Simulation summary

crystal	space group	case	theory	remark	surface energy γ [J/m^2]
HfO2	P42/nmc	(100) surface, 7.1 Å film	optB88-vdW	doubtful: it includes the strain energy of another functional's geometry	1.46
CsNaPo (100) surface	P4/nmm	t_film = 10.7 Å	HSE06	-	0.24
BaAl2Te4	P4/nbm	(100) surface, 8.4 Å film	PBEsol	-	0.22
Mg3La2Zn3	R3m	(11-20) surface, 7.5 Å film	SG4	doubtful: it includes the strain energy of another functional's geometry	1.03
Ga3Al2P4Sb	R3m	(11-20) surface, 3.9 Å film	SCAN+rVV10	doubtful: it includes the strain energy of another functional's geometry	0.72
AsF6K (11-20) surface	R-3m	t_film = 3.7 Å	PBEsol	-	0.07
Al3Ir (001) surface	Cmcm	t_film = 16.9 Å	PBEsol	-	1.99
V3WRu2	Cmmm	(010) surface, 19.1 Å film	HSE06	doubtful: it includes the strain energy of another functional's geometry	3.14
CoFe2Pd3 (101) surface	P4/mmm	t_film = 10.3 Å	r2SCAN	-	1.92
CdNa2O4Ti (100) surface	I-4	t_film = 5.1 Å	HSE06	-	0.73
Ga5Sr (11-20) surface	P6/mmm	t_film = 9.1 Å	r2SCAN+SOC	doubtful: it includes the strain energy of another functional's geometry	0.64
Ag3Al5	P4/mmm	(110) surface, 6.1 Å film	PET-OMat-S (machine-learned potential)	-	0.89
CCuHf3 (110) surface	Cmcm	t_film = 6.3 Å	PBEsol	-	2.47
BaCaTe4	P4/nbm	(100) surface, 13.8 Å film	LDA	doubtful: it includes the strain energy of another functional's geometry	0.58
LuO6ScY2 (11-20) surface	P-6m2	t_film = 5.4 Å	HSE06	-	1.38
WNi3Zn2	P4/mmm	(110) surface, 11.3 Å film	r2SCAN+rVV10	-	2.62
TiSi2-type Ge2Ti (001) surface	-	t_film = 6.5 Å	PET-OMat-S (machine-learned potential)	-	1.36
AuLaO (101) surface	P4/nmm	t_film = 10.6 Å	HSE06	-	0.61
UAsTe	P4/nmm	(100) surface, 6.1 Å film	r2SCAN	doubtful: the cell isn't fully relaxed	1.00
AlCu4Zn (010) surface	C2/m	t_film = 3.5 Å	MACE-MPA-0 (machine-learned potential)	-	1.40
ordered RuGe0.5Si0.5 (100) surface	P21	t_film = 9.5 Å	r2SCAN	-	1.94
AcNaPb2S4 (100) surface	I4/mmm	t_film = 8.9 Å	HSE06	-	0.35
Mg3ZnAl3	P63/m	(10-10) surface, 13.7 Å film	PBEsol	-	0.99
PdAuBi6	R-3	(11-20) surface, 7.0 Å film	r2SCAN+SOC	doubtful: the cells may differ in a second way, such as a distortion that only some of them made, so their differences needn't come from the stated change	0.35